Simulation summary

SevenNet-l3i5 (machine-learned potential) predicts that PbSr4Te5 [I4/m] has an E_f of -1.49 eV atom⁻¹. MACE-MPA-0 (machine-learned potential) gives AgHf2LiPd2 [Amm2] an E_f of -0.41 eV atom⁻¹. r²SCAN predicts that Zr4Ag4AlGa3 [Imm2] has an E_f of -0.36 eV atom⁻¹. r²SCAN+rVV10 gives AlMoNi [Imma] an E_f of -0.36 eV atom⁻¹.